First-principles data

Formula & System & Method & Remark & Result \\
\hline
cubic CdSe (100) on top of orthorhombic Rh$_{2}$S$_{3}$ (100) & - & r²SCAN+rVV10 with HSE06 band edges & - & valence band step from Rh$_{2}$S$_{3}$ to CdSe -0.67 eV; conduction band step from Rh$_{2}$S$_{3}$ to CdSe -0.42 eV \\
Bi (0001) on a β-silicon nitride-type Si$_{3}$N$_{4}$ (10$\bar{1}$0) substrate & - & r²SCAN+rVV10 & - & interfacial distance 2.21 Å \\
NiGe(001) contact to Ge(001) with tellurium substituted for germanium at the interface & 1.03×10¹⁴ per cm² & HSE06 & the contact is strongly strained; the reference site may not be converged; an idealized interface; the same calculation in r2SCAN failed its lab check & solute segregation energy ΔE$_{seg}$ referenced to a bulk-like site in Ge -2.56 eV; ΔE$_{seg}$ (NiGe bulk → interface) -1.28 eV; ΔE for impurity transfer (bulk Ge → bulk NiGe) -1.28 eV \\
cubic ZrO$_{2}$ (110) on top of trigonal BaSb$_{2}$O$_{6}$ (10$\bar{1}$2) & - & r²SCAN+rVV10 with HSE06 band edges & - & valence band step from BaSb$_{2}$O$_{6}$ to ZrO$_{2}$ 0.75 eV; conduction band step from BaSb$_{2}$O$_{6}$ to ZrO$_{2}$ 0.88 eV \\